Simulation summary

r2SCAN on HSE06 geometries run on ZnGaInO₄ (P2/m), oxygen vacancy defect neighboring nitrogen on the oxygen site, Ga and Zn ordered in rows, charge 0, spin 1/2, on the O site with 2 Ga and 2 Zn at a mean 1.99 Å and the O site with 2 Ga and 2 Zn at a mean 2.03 Å, about C1 symmetry, nucleus: O with 1 Ga at 1.93 Å and 3 In at 2.22 to 2.23 Å, 1.93 Å from the atom with the most spin (remark: this charge is never the stable one; in a test radical the isotropic part was over 25% off the all-electron value) finished: isotropic ¹⁷O hyperfine coupling a = -73.5 MHz, axial ¹⁷O hyperfine coupling b (A∥ = a + 2b) = -8.95 MHz
HSE06 ΔSCF on r2SCAN+rVV10 geometries run on amorphous Al2O3 with 7.2 OH per nm², Si atom (in a molecule with no bond to the surface; bonded to 3 C and Cl) of intact adsorbed SiMe3Cl, coverage 0.90 per nm² (remark: not checked against measurements; one small patch, and a learned potential made the glass; the surface is metastable, as it has a lower form; at best metastable, as a reacted form is lower) finished: core-level Si 2p3/2 binding-energy shift (relative to Si bonded to 3 C and Cl in gaseous SiMe3Cl) = -0.79 eV
ωB97M-V/SMD//B3LYP-D4 run on first transition state in the aqueous cleavage of the In-O bond of In(OH)2(H2O)-OGa(OH)2(H2O) (a cluster model of an oxide of In, Ga, Zn or Sn, such as IGZO or ITO) by HCl, 3 further explicit waters, etchant at 1 mol/L, its parts already together, a path on which the metal first binds the new group; at this point: In-Cl forms finished: In-O Wiberg bond order (bond to the leaving group) = 0.36, intrinsic atomic orbital charge on the central In = 1.59 e, intrinsic atomic orbital charge on the leaving O = -0.85 e, In-Cl Wiberg bond order (forming bond) = 0.19
HSE06 (relaxed in HSE06) + transition-state theory with r2SCAN prefactors run on interstitial H in amorphous In-Ga-Zn-O with an In:Ga:Zn atomic ratio of 3:1:2, structure 3, 168 atoms per cell (remark: a learned potential made the glass; the activation energy is too high, to judge by measurements; corrected for the glass's own relaxation) finished: log10 of the defect's diffusivity in cm²/s (charge +1, at 100 °C) = -19.0, log10 of the defect's diffusivity in cm²/s (charge +1, at 200 °C) = -15.3, log10 of the defect's diffusivity in cm²/s (charge +1, at 300 °C) = -12.9, log10 of the defect's diffusivity in cm²/s (charge +1, at 400 °C) = -11.3
PBEsol on rescaled r2SCAN geometries run on PtSi (Pnma), freestanding NW (wire axis ∥ [100], D = 0.64 nm), wire stoichiometry Pt₆Si₆, 12 atoms in the 1D unit cell, temperature 300 K, axial current flow (remark: not checked against measurements; partly reconstructed from the ideal cut; gapped, so only thermal carriers conduct and the value is very unsure) finished: ballistic conductance = 0.0101 G₀, ballistic conductance per cross-sectional area = 0.0024 ×10¹⁵ S/m², ratio to the bulk's ballistic conductance per area = 0.0054, ratio to the bulk's conductivity (at the same constant relaxation time) = 0.0012
r2SCAN ΔSCF on r2SCAN+rVV10 geometries run on bare Ru(0001), C atom (bonded to 3 H and C; one of 2 alike) of intact adsorbed Ru(EtCp)2, coverage 0.99 per nm² (remark: its lab check passed, but had no case like this; at best metastable, as a reacted form is lower) finished: core-level C 1s binding energy (from the Fermi level, calibrated to one measured line) = 285.00 eV
HISS + transition-state theory with a kT/h prefactor run on DB_In (back bonds to 2 P + 1 O) near the Al₂O₃/InP interface on the In-terminated (001) face of InP, 0.4 Å into the InP from interface 2, the lower cation-terminated (001) face of InP against Al2O3, total charge 0, reaction: In-H → bare In + H in a nearby bond (remark: one path at one site in one model; the bonds that change differ from those named; the products have a lower arrangement; not checked against measurements) finished: log10 of the zero-point-corrected reverse rate per second (at 125 °C) = 3.3, log10 of the zero-point-corrected reverse rate per second (at 400 °C) = 7.5
harmonic transition-state theory on rev-vdW-DF2 run on loss of one Cl atom from adsorbed Al(C₂H₅)Cl₂ to the surface, forming Al(C₂H₅)Cl* and Cl*, on Al-terminated RuAl(100) (remark: this method missed its lab check on barriers) finished: log10 of the forward rate constant in s⁻¹ (200 °C) = 7.5, log10 of the forward rate constant in s⁻¹ (300 °C) = 8.5, log10 of the forward rate constant in s⁻¹ (400 °C) = 9.1, log10 of the backward rate constant in s⁻¹ (300 °C, per site at unit coverages) = 12.0, log10 of the reaction probability per collision from the gas (300 °C) = 0.0
RPBE run on body-centered cubic Mo, substitutional rhodium (remark: the same calculation in PBEsol missed its lab check) finished: isotropic principal value of the elastic dipole (positive if it expands the crystal) = -2.2 eV
optB88-vdW//rev-vdW-DF2 run on Al(Me-amd)(CH₃)₂ surface species on Al/Rh-terminated RhAl(110), Me-amd: N,N'-dimethylacetamidinate (remark: the same calculation in rev-vdW-DF2 missed its lab check on binding energies) finished: harmonic free energy of adsorption at 10 Pa (200 °C) = -0.02 eV, harmonic free energy of adsorption at 10 Pa (300 °C) = 0.32 eV, harmonic free energy of adsorption at 10 Pa (400 °C) = 0.67 eV
rev-vdW-DF2 run on H migration toward the interior of iridium at its stepped (211) surface, 1.4 H/nm², most stable site at depth ≤ 2.15 Å → most stable site at 2.15–4.3 Å depth finished: overall barrier (without zero-point energy) = 0.59 eV, zero-point correction to the barrier = 0.01 eV, rate prefactor (300 °C) = 9e+12 s⁻¹
r2SCAN+rVV10 on r2SCAN geometries run on bare (100) face of Si with tilted dimers in p(2×2) periodicity, one impact of a neutral 12 eV He atom, incident along the normal, aimed at a point 0.1 Å from the middle of the widest gap between the top atoms, on a line that passes 2.00 Å from Si 1.4 Å below the top and 0.10 Å from Si 2.7 Å below the top, slab at 0 K, at the moment of the greatest force on the projectile (remark: not checked against measurements; one trajectory, not a mean) finished: potential energy (relative to the slab at rest and the projectile far away) = 10.63 eV